Calculated properties

InAl2PAs2 (I-4m2), -3% uniaxial strain along [110], other dimensions held by TM => E_strained − E_unstrained 7.291 meV per atom, uniaxial stress σ (positive in tension) -3.317 GPa
Al2PBi (I-42d), -1.5% uniaxial strain along [001] by GGA-PBEsol => E_strained − E_unstrained 0.979 meV per atom, uniaxial stress σ (positive in tension) -0.803 GPa
NiV2 (Fmmm, no. 69), (010) biaxial strain, ε = +1% by MEAM (force field) (remark: doubtful: it relaxed to a cell whose proportions differ from the given one's by over 8%) => E_strained − E_unstrained 2.880 meV per atom, average in-plane normal stress (+ tensile, − compressive) 3.532 GPa
YBS3 (C2/m), +1.5% biaxial strain in the (001) plane by PET-OMAD-S (machine-learned potential) => E_strained − E_unstrained 3.374 meV per atom, average in-plane normal stress (+ tensile, − compressive) 1.895 GPa
ThOsH6 (R-3m), +1% biaxial strain in the (10-10) plane by MS-B86bl => E_strained − E_unstrained 0.943 meV per atom, average in-plane normal stress (+ tensile, − compressive) 2.009 GPa
PbSe4Sr3 (P4/mmm, no. 123), (001) biaxial strain, ε = -1% by SevenNet-0+D3(BJ) (machine-learned potential) => E_strained − E_unstrained 2.124 meV per atom, average in-plane normal stress (+ tensile, − compressive) -1.179 GPa
D019 Fe3Ga, +1.6% [0001] uniaxial strain by HSE (remark: doubtful) => E_strained − E_unstrained 2.819 meV per atom, uniaxial stress σ (positive in tension) 4.050 GPa
AgCuMgSnTe4 (I-4, no. 82), -1% [001] uniaxial strain by GGA-PBEsol => E_strained − E_unstrained 0.248 meV per atom, uniaxial stress σ (positive in tension) -0.257 GPa
AlB2N3 (Cm, no. 8), (001) plane strained biaxially by +2%, remaining dimensions unchanged by r2SCAN+rVV10 => E_strained − E_unstrained 11.44 meV per atom, average in-plane normal stress (+ tensile, − compressive) 10.66 GPa
Ag3Ga (Pm-3m, no. 221), (111) biaxial strain, ε = +1.6% by PET-OMat-S (machine-learned potential) => E_strained − E_unstrained 3.386 meV per atom, average in-plane normal stress (+ tensile, − compressive) 1.734 GPa
CaCd2Te5Zn2 (R3m, no. 160), -0.75% [0001] uniaxial strain by GGA-PBEsol => E_strained − E_unstrained 0.336 meV per atom, uniaxial stress σ (positive in tension) -0.432 GPa
AgAuCs2Te2 (P-6m2, no. 187), -1% [0001] uniaxial strain by GGA-PBEsol => E_strained − E_unstrained 0.348 meV per atom, uniaxial stress σ (positive in tension) -0.314 GPa
AgCu5 (P4/mmm), -1.5% uniaxial strain along [110] by HSE (remark: doubtful: the k-mesh, or the interpolation on it, may be too coarse) => E_strained − E_unstrained 0.977 meV per atom, uniaxial stress σ (positive in tension) -0.522 GPa
rhombohedral potassium niobium oxide (R3m, no. 160), (11-20) biaxial strain, ε = +1.6% by AM05 => E_strained − E_unstrained 4.930 meV per atom, average in-plane normal stress (+ tensile, − compressive) 3.663 GPa
monoclinic aluminium niobate, (001) biaxial strain, ε = +2% by SOGGA => E_strained − E_unstrained 10.31 meV per atom, average in-plane normal stress (+ tensile, − compressive) 7.168 GPa
InSbSe3 (Cmc21), +3% uniaxial strain along [100], other dimensions held by rVV10 => E_strained − E_unstrained 6.091 meV per atom, uniaxial stress σ (positive in tension) 2.233 GPa